DFT results

RPBE//r2SCAN+rVV10 predicts that the reaction O-Si(SiCl3)Cl2* + H2O2 → O-Si(SiCl3)Cl(OOH)* + HCl (co-reactant's ligand exchange; following O-H* + Si2Cl6 → O-Si(SiCl3)Cl2* + HCl; the grafted Si is bonded to one O of the surface; SiCl3 = trichlorosilyl) on (101)-oriented alpha-cristobalite SiO2 with a silanol number of 4.9 OH/nm2 (all single silanols) (1.63 nm² cell) (remark: not checked against measurements) has a reactant Ead (negative for exothermic adsorption) of 0.03 eV, an overall reaction energy ΔE (isolated reactants → isolated products) of 0.03 eV, a reaction energy ΔE at the best site sampled, with reactants and products at infinite separation of -0.16 eV, a reaction energy ΔEr before product desorption, referenced to the separated reactants of 0.01 eV and a desorption energy E_des of the gaseous product of 0.02 eV.